Calculated properties

Task: estimate the HSE06@PBE result for the (100) facet of SrZnNF (P4/nmm) (5.5 Å film).
Answer: electron affinity 2.58 eV

Task: estimate the DFT (PBE) result for the (10-10) facet of wurtzite carborundum (13.3 Å film, hydrogen-capped).
Answer: electron affinity 2.34 eV

Task: estimate the PBE+D3(BJ) result for the (11-20) facet of In4GaP5 (R3m) (4.2 Å film).
Answer: electron affinity 3.73 eV

Q: What does DFT-LDA give for the (11-20) facet of ilmenite-type magnesium metastannate (R-3) (5.3 Å film)?
A: The electron affinity is 5.17 eV.

Task: estimate the PBE+D3(BJ) result for an ultrathin sheet of NiClBr (R3m) (1 layer) (remark: doubtful).
Answer: electron affinity 4.99 eV

Task: estimate the rSCAN result for an ultrathin sheet of bismuth trisulfide (Bi2S3).
Answer: electron affinity 4.47 eV

Task: estimate the HSE06 hybrid DFT result for the (11-20) surface of CdSiNSb (P3m1) (7.8 Å film).
Answer: electron affinity 3.46 eV

Task: estimate the revPBE result for the (010) facet of Al3PAs2 (Cc) (11.9 Å film).
Answer: electron affinity 4.32 eV

Q: What does HSE06@PBE give for the (001) facet of bismuth selenide chloride (BiSeCl) (Pnma) (7.8 Å film)?
A: The electron affinity is 4.04 eV.

Q: What does DFT (PBE) give for the (110) surface of zinc-blende InSb (F-43m) (4.7 Å film)?
A: The electron affinity is 3.76 eV.
In the lab, it shows an electron affinity of 4.59 eV (single crystal, (110) face, photoelectric threshold minus gap).

Task: estimate the PBE+D3 result for neutral V_{Se} in a sheet of Al2SeS (36-atom cell) (remark: doubtful).
Answer: electron affinity 4.18 eV

Q: What does AM05 give for the (11-20) facet of GaAlB2N4 (P3m1) (5.7 Å film)?
A: The electron affinity is 2.87 eV.

Q: What does DFT (PBEsol) give for the (11-20) facet of SrCaCu2Sb2 (P-3m1) (9.0 Å film)?
A: The electron affinity is 3.02 eV.

Q: What does r2SCAN meta-GGA give for Al_{Pb} in a sheet of lead monoxide (PbO) (25% Al) (remark: doubtful)?
A: The electron affinity is 1.84 eV.

Q: What does DFT (PBE) give for the (11-20) surface of CuPt-ordered InGaAs2 (R3m) (6.3 Å film)?
A: The electron affinity is 4.52 eV.

Task: estimate the PBE+D3(BJ) result for the (010) facet of beta-NaFeO2-type magnesium silicon nitride (6.5 Å film).
Answer: electron affinity 2.87 eV

Task: estimate the DFT (PBEsol) result for the (11-20) facet of CdPbSTe (R3m) (4.2 Å film).
Answer: electron affinity 3.52 eV

Task: estimate the DFT (PBE) result for an ultrathin sheet of bismuthyl bromide (BiOBr).
Answer: electron affinity 5.11 eV

Q: What does r2SCAN meta-GGA give for an ultrathin sheet of MgGeBr6 (R3) (2 layers)?
A: The electron affinity is 5.63 eV.

Task: estimate the DFT (PBEsol) result for the (010) surface of LaLuY2O6 (Cm) (3.6 Å film).
Answer: electron affinity 1.88 eV

Q: What does PBEsol+D3(BJ) give for the (001) facet of SrCaGe (Pnma) (4.6 Å film)?
A: The electron affinity is 0.53 eV.

Q: What does DFT (PBEsol) give for Si_{Sc} in a sheet of ScTeCl (under +1% of biaxial strain in its plane, 8.33% Si) (remark: doubtful)?
A: The electron affinity is 4.16 eV.

Task: estimate the PBE+D4 result for the (001) facet of disodium sulfide (Na2S) (Pnma) (12.5 Å film).
Answer: electron affinity 1.99 eV

Task: estimate the HSE06 hybrid DFT result for an ultrathin sheet of Bi2SSe2 (R-3m) (3 layers).
Answer: electron affinity 5.03 eV